{"compound": "As vacancy near the heterointerface of In0.5Ga0.5As grown pseudomorphically on InP(001)", "system": "In0.5Ga0.5As side of interface 1, d = 0.8 Å, NN = 1 Ga + 3 In", "method": "r2SCAN", "remark": "one site in one model; shallow levels aren't counted", "q (E_VBM ≤ EF ≤ E_CBM, In0.5Ga0.5As) [e]": 1}
{"compound": "Ga on Al's site near the interface of Al2O3 on cation-terminated In0.5Ga0.5As(001)", "system": "1.6 Å into the amorphous Al2O3 from interface 2, the lower cation-terminated (001) face of In0.5Ga0.5As against Al2O3, at a site bonded to 4 O", "method": "HSE06", "remark": "one site in one model; shallow levels aren't counted; includes a wider rearrangement of the stack", "q (E_VBM ≤ EF ≤ E_CBM, In0.5Ga0.5As) [e]": 0.00}